substitutional H on the Rh site 0.8 Å below the Si-terminated (011) surface of MnP-type RhSi, b < a < c convention, H at the vacancy's side, vacancy formation taken into account / rev-vdW-DF2 (remark: this method missed its lab check on pure metals; metastable, as the impurity lies lower away from the site) / substitution energy (H taken from gaseous ½ H2, Rh returned to solid Rh): 2.11 eV / segregation energy (from the like site 3.3 Å deep, negative if this site is favored): -0.61 eV